{"compound": "Zn3PtSc3Si2", "space_group": "P-62m, no. 189", "method": "BEEF-vdW", "formation energy [eV per atom]": -0.71}
{"compound": "Ag2ZnGeS2Se2", "space_group": "Fmm2", "method": "DFT (PBEsol)", "formation energy [eV per atom]": -0.31}
{"compound": "Cd3S2Se", "space_group": "Immm, no. 71", "system": "under 1 GPa", "method": "DFT (PBEsol)", "volume [Å³ per atom]": 20.3}
{"compound": "ScMgS2", "space_group": "R-3m, no. 166", "method": "PET-OMAD-S (machine-learned potential)", "elastic constant C44 [GPa]": 64.56, "Poisson's ratio (Hill average)": 0.261, "longitudinal speed of sound in a polycrystal [km/s]": 6.928, "transverse speed of sound in a polycrystal [km/s]": 3.940, "elastic Debye temperature [K]": 504.6}
{"compound": "VHf3C4", "space_group": "Pmmm, no. 47", "method": "DFT (PBEsol)", "resistivity at 300 K [μΩ cm]": 60.6}
{"compound": "AlGa3P2Sb2", "space_group": "C2", "system": "-2% biaxial strain in the (100) plane", "method": "r2SCAN meta-GGA", "longest distance from Sb to its first shell of neighbours [Å]": 2.629, "strain normal to the (100) plane [%]": 1.771}
{"compound": "CsO4I", "space_group": "I41/amd", "method": "DFT-LDA", "mean electron effective mass [electron masses]": 0.43}
{"compound": "Cd3Al3SbAs2Se3", "space_group": "Cm", "method": "DFT (PBEsol)", "formation energy [eV per atom]": -0.46}
{"compound": "ZnY2Ge3", "space_group": "P-6m2, no. 187", "method": "PET-OMAD-S (machine-learned potential)", "formation energy [eV per atom]": -0.66}
{"compound": "Ni3CoLa4Ca2", "space_group": "Cm, no. 8", "system": "biaxially strained by +1% in the (001) plane", "method": "HSE12s", "theoretical band gap [eV]": 0.00}
{"compound": "Ni2FeMn3", "space_group": "P4/mmm, no. 123", "system": "biaxially strained by +1.5% in the (110) plane", "method": "MEAM (force field)", "volume [Å³ per atom]": 12.0}
{"compound": "CdPt5P", "space_group": "P4/mmm", "system": "on the lattice of MgPt5P", "method": "HSE06 hybrid DFT", "lowest optical phonon at the zone centre (negative if imaginary) [cm⁻¹]": 65.14}
{"compound": "WVCN", "space_group": "P3m1, no. 156", "system": "+0.8% axial strain in the [11-20] direction", "method": "r2SCAN meta-GGA", "density of states within about 0.2 eV of the Fermi level [states/eV per atom]": 0.185, "mean Fermi velocity [10⁵ m/s]": 2.801, "energy relative to the unstrained cell [meV/atom]": 1.115, "uniaxial stress, positive in tension [GPa]": 4.666}
{"compound": "SnSi6C", "space_group": "P-42m, no. 111", "system": "biaxially strained by +2.4% in the (001) plane", "method": "r2SCAN meta-GGA", "volume [Å³ per atom]": 19.2}
{"compound": "Co4RhNb", "space_group": "F-43m, no. 216", "method": "HSEsol", "net magnetic moment [μB per atom]": 1.31}
{"compound": "Ga2CaAs2O7", "space_group": "R32, no. 155", "method": "r²SCAN+rVV10", "theoretical band gap [eV]": 4.34}
{"compound": "elpasolite (AlNaK2F6)", "method": "mBJ", "mean electron effective mass [electron masses]": 0.62}
{"compound": "AlLiMg2Se4", "space_group": "Cm, no. 8", "method": "DFT (PBEsol)", "lowest optical phonon at the zone centre (negative if imaginary) [cm⁻¹]": 45.96, "mean electronic relative permittivity": 4.982, "long-wavelength refractive index (mean over directions)": 2.232}
{"compound": "AuMgRbTe2", "space_group": "Cmme, no. 67", "method": "evGW0@r²SCAN", "theoretical band gap [eV]": 3.25}
{"compound": "BaHBr2", "space_group": "P2/m, no. 10", "method": "PET-OMat-S (machine-learned potential)", "shear modulus (Hill average) [GPa]": 7.83, "Young's modulus (Hill average) [GPa]": 21.13, "Poisson's ratio (Hill average)": 0.350, "longitudinal speed of sound in a polycrystal [km/s]": 2.868, "transverse speed of sound in a polycrystal [km/s]": 1.379, "elastic Debye temperature [K]": 148.4}
{"compound": "AlGaCu2Se4", "space_group": "I-4, no. 82", "method": "PET-OMAD-S (machine-learned potential)", "remark": "without LO-TO splitting", "highest zone-center phonon frequency [cm⁻¹]": 340}
{"compound": "Cd5S2Se2Te", "space_group": "Imm2, no. 44", "method": "HSE06 hybrid DFT", "theoretical band gap [eV]": 1.36}
{"compound": "TlLi5O4", "space_group": "P2/m, no. 10", "method": "HSE06 hybrid DFT", "theoretical smallest direct gap [eV]": 3.559}
{"compound": "BiLi4RbCsSb", "space_group": "Pmm2, no. 25", "system": "under 4 GPa", "method": "r2SCAN meta-GGA", "lowest optical phonon at the zone centre (negative if imaginary) [cm⁻¹]": 46.97}